Calculated properties

With DFT-LDA, we obtain for In2S3 (space group R-3c) an energy relative to the C2/m structure of -19.68 meV/atom.